compound; system; method; remark; result
Ru-decorated Σ11 (113)[11̄0] STGB of FCC Cu; dopant on Cu site, 3.14 dopant atoms/nm²; LAK + Landauer transport; "the same calculation in r2SCAN missed its lab check on pure metals' clean boundaries; the solute hardly binds there; the solute's site lies off the boundary plane; may not be converged"; "excess specific resistance relative to the clean boundary 0.504 fΩ m²; specific resistance 0.571 fΩ m²; average reflection probability R 39.2 %; ballistic Landauer conductance per unit area 0.6870 ×10¹⁵ S/m²"
interstitial C at the asymmetric 53° grain boundary (12 -10 -2 3)/(-4 -6 10 13) in hcp Ru; site ranked 37 of 123 from the most stable by a learned potential, 0.77 solute atoms per nm²; LAK + Landauer transport; the same calculation in r2SCAN missed its lab check on pure metals' clean boundaries; "excess specific resistance relative to the clean boundary -0.016 fΩ m²; specific resistance 0.779 fΩ m²; mean backscattering probability for electrons from the (12 -10 -2 3) grain 51.7 %; mean backscattering probability for electrons from the (-4 -6 10 13) grain 59.0 %; ballistic Landauer conductance per unit area 0.7097 ×10¹⁵ S/m²"
Cl at the Σ13 (431) symmetric tilt boundary with a [1̄11] tilt axis in bcc molybdenum; interstitial impurity, 0.99 impurity atoms per nm²; r2SCAN + Landauer transport; "this method missed its lab check on pure metals' clean boundaries; may not be converged"; "excess specific resistance relative to the clean boundary 0.073 fΩ m²; specific resistance 0.884 fΩ m²; average reflection probability R 51.2 %; ballistic Landauer conductance per unit area 0.5788 ×10¹⁵ S/m²"
Co-decorated Σ11 (113)[11̄0] STGB of FCC Rh; dopant on Rh site, 8.35 dopant atoms/nm²; PBEsol + Landauer transport; "the same calculation in r2SCAN missed its lab check on pure metals' clean boundaries; what a magnetic solute adds depends strongly on the functional; may not be converged"; "excess specific resistance relative to the clean boundary 0.147 fΩ m²; specific resistance 0.348 fΩ m²; average reflection probability R 44.9 %; ballistic Landauer conductance per unit area 1.291 ×10¹⁵ S/m²"
P at the Σ9 (221)[1-10] symmetric tilt grain boundary in fcc Ir; interstitial, 4.51 solute atoms per nm²; LAK + Landauer transport; "the same calculation in r2SCAN missed its lab check on pure metals' clean boundaries; may not be converged"; "excess specific resistance relative to the clean boundary 0.061 fΩ m²; specific resistance 0.735 fΩ m²; average reflection probability R 58.6 %; ballistic Landauer conductance per unit area 0.7971 ×10¹⁵ S/m²"
S substituting for Ni at the Σ5 (310)[001] symmetric tilt grain boundary in CsCl-type NiAl; 1.29 solute atoms per nm²; r2SCAN + Landauer transport; "this method missed its lab check on pure metals' clean boundaries; may not be converged"; "excess specific resistance relative to the clean boundary 0.222 fΩ m²; specific resistance 0.797 fΩ m²; average reflection probability R 44.4 %; ballistic Landauer conductance per unit area 0.5567 ×10¹⁵ S/m²"
Cl-doped asymmetric Σ75 (3 4̄ 0)/(2 1̄1 10) grain boundary (52.2°) in CsCl-type RuAl; putative ground state, 3.0 solutes/nm²; LAK + Landauer transport; "the same calculation in r2SCAN missed its lab check on pure metals' clean boundaries; the solute changed the boundary's structure; a lower structure may exist"; "excess specific resistance relative to the clean boundary 0.73 fΩ m²; specific resistance 2.14 fΩ m²; mean probability of electron backscattering into the (3 4̄ 0) grain for incidence from that grain 74.3 %; mean probability of electron backscattering into the (2 1̄1 10) grain for incidence from that grain 74.4 %; ballistic Landauer conductance per unit area 0.3477 ×10¹⁵ S/m²"
Al substituting for Sc at the asymmetric 35.4° grain boundary (1 -4 1)/(-11 -4 5) (Σ27) in L12 Al3Sc; lowest arrangement found, 1.88 antisite atoms per nm²; r2SCAN + Landauer transport; "this method missed its lab check on pure metals' clean boundaries; includes any change in the boundary's own structure"; excess specific resistance relative to the clean boundary -0.063 fΩ m²
Σ11 (113)[11̄0] symmetric tilt grain boundary of CaF2-structured CoSi₂ with substitutional B on Si sites; solute coverage 1.07 atoms/nm²; r2SCAN + Landauer transport; "this method missed its lab check on pure metals' clean boundaries; may not be converged"; "excess specific resistance relative to the clean boundary -0.18 fΩ m²; specific resistance 1.80 fΩ m²; average reflection probability R 59.1 %; ballistic Landauer conductance per unit area 0.3276 ×10¹⁵ S/m²"